A surface Hf atom (bonded to 6 O, and to F of the adsorbate; 1.6 Å below the adsorbate-free surface's top heavy atom) beside reacted NF3 (split into F2N (on N) and F (on Hf)) on aminated m-HfO2(001) with 3.8 bridging NH2/nm² and 3.8 bridging OH/nm² (coverage 0.95 per nm²) was studied in PBEsol ΔSCF on r2SCAN+rVV10 geometries (remark: its lab check passed, but had no case like this; the surface is metastable, as it has a lower form; its calibration, in a metal, may not carry over; other products may be lower; less sure for a transition metal in a compound), where its binding energy E_b of the hafnium 4f7/2 level with respect to the vacuum level of the surface without adsorbates (calibrated to one measured line) equals 20.62 eV.
A Hf atom (bonded to 4 Cl, and to Si of the surface) of intact adsorbed HfCl4 on bare Si(111), with adatoms and rest atoms (2×2) (coverage 0.65 per nm²) was studied in PBEsol ΔSCF on r2SCAN+rVV10 geometries (remark: its lab check passed, but had no case like this; the real surface's full reconstruction is left out; partly dissociated, with a bond stretched by over 18%; its calibration, in a metal, may not carry over; at best metastable, as a reacted form is lower; less sure, as electrons probably drifted into a level that the hole pulls down; less sure for a transition metal in a compound), where its binding energy E_b of the hafnium 4f7/2 level with respect to the vacuum level of the surface without adsorbates (calibrated to one measured line) equals 21.36 eV.
Within HSE06 ΔSCF on r2SCAN+rVV10 geometries, a Hf atom (in Cl2Hf; bonded to 2 Cl, and to 4 O of the surface) of the adsorbed product of the step O-H* + O-HfCl3* → (O)2HfCl2* + HCl (earlier: HfCl4 binds at O-H and loses Cl as HCl) on OH-terminated m-ZrO2(-111) (4.5 bridging OH nm⁻²) (coverage 0.75 per nm²) (remark: its lab check passed, but had no case like this; its calibration, in a metal, may not carry over; the product may have lower forms; less sure for a transition metal in a compound) is found to have a binding energy E_b of the hafnium 4f7/2 level with respect to the vacuum level of the surface without adsorbates (calibrated to one measured line) of 20.43 eV.
A Hf atom (in C6H16HfN2O; bonded to O and 2 N, and to 2 O of the surface) of the adsorbed product of the step O-Hf(NEtMe)3* + O → O-HfO(NEtMe)2* + NEtMe (earlier: Hf(NEtMe)4 binds at O-H and loses NEtMe as HNEtMe) on low-cristobalite SiO2 (101) facet terminated by single silanols at 4.9/nm² (coverage 0.61 per nm²) was studied in PBEsol ΔSCF on r2SCAN+rVV10 geometries (remark: its lab check passed, but had no case like this; its calibration, in a metal, may not carry over; the product may have lower forms; less sure for a transition metal in a compound), where its binding energy E_b of the hafnium 4f7/2 level with respect to the vacuum level of the surface without adsorbates (calibrated to one measured line) equals 21.17 eV.
Within r2SCAN ΔSCF on r2SCAN+rVV10 geometries, a Hf atom (in C6H17HfN2O; bonded to 2 N and O, and to 2 O of the surface) of the adsorbed product of the step O-Hf(NEtMe)3* + H2O → O-Hf(NEtMe)2(OH)* + HNEtMe (earlier: Hf(NEtMe)4 binds at O-H and loses NEtMe as HNEtMe) on non-crystalline Ta2O5 carrying 4.7 OH per nm² of surface (coverage 0.79 per nm²) (remark: its lab check passed, but had no case like this; one small patch, and a learned potential made the glass; the surface is metastable, as it has a lower form; its calibration, in a metal, may not carry over; the product may have lower forms; less sure for a transition metal in a compound) is found to have a binding energy E_b of the hafnium 4f7/2 level with respect to the vacuum level of the surface without adsorbates (calibrated to one measured line) of 20.44 eV.
Within RPBE ΔSCF on r2SCAN+rVV10 geometries, a Hf atom (bonded to 4 N, and to O of the surface) of intact adsorbed Hf(NEtMe)4 on Ru(0001)-(2×2) with 0.25 ML of O in hcp sites (coverage 0.57 per nm²) (remark: its lab check passed, but had no case like this; its calibration, in a metal, may not carry over; less sure for a transition metal in a compound) is found to have an E_B(Hf 4f7/2) (E_F = 0, calibrated to one experimental line) of 15.53 eV.
Within HSE06 ΔSCF on r2SCAN+rVV10 geometries, a Hf atom (bonded to 4 Cl, and to 2 N of the surface) of intact adsorbed HfCl4 on bare GaN(10-10) (coverage 1.01 per nm²) (remark: its lab check passed, but had no case like this; its calibration, in a metal, may not carry over; less sure, as electrons probably drifted into a level that the hole pulls down; less sure for a transition metal in a compound) is found to have a binding energy E_b of the hafnium 4f7/2 level with respect to the vacuum level of the surface without adsorbates (calibrated to one measured line) of 22.28 eV.
A Hf atom (bonded to 4 N, and to N of the surface) of intact adsorbed Hf(NEtMe)4 on distorted cubic TaN(100) without adsorbates (coverage 0.65 per nm²) was studied in RPBE ΔSCF on r2SCAN+rVV10 geometries (remark: its lab check passed, but had no case like this; the thin slab distorts; the surface is metastable, as it has a lower form; the slab is probably too thin, so it may be 0.4 eV off; its calibration, in a metal, may not carry over; less sure for a transition metal in a compound), where its E_B(Hf 4f7/2) (E_F = 0, calibrated to one experimental line) equals 15.74 eV.
Within r2SCAN ΔSCF on r2SCAN+rVV10 geometries, a Hf atom (bonded to 4 N, and to O of the surface) of intact adsorbed Hf(NMe2)4 on pristine (0001) facet of hexagonal-phase La2O3 (coverage 0.83 per nm²) (remark: its lab check passed, but had no case like this; its calibration, in a metal, may not carry over; a little less sure, as it converged slowly; less sure for a transition metal in a compound) is found to have a binding energy E_b of the hafnium 4f7/2 level with respect to the vacuum level of the surface without adsorbates (calibrated to one measured line) of 19.90 eV.
A Hf atom (bonded to 4 I, and to 3 N of the surface) of intact adsorbed HfI4 on (111) surface of TiN with a full NH overlayer where the next nitrogen layer would lie (coverage 1.08 per nm²) was studied in PBEsol ΔSCF on r2SCAN+rVV10 geometries (remark: its lab check passed, but had no case like this; an idealized termination; its calibration, in a metal, may not carry over; less sure for a transition metal in a compound), where its E_B(Hf 4f7/2) (E_F = 0, calibrated to one experimental line) equals 16.21 eV.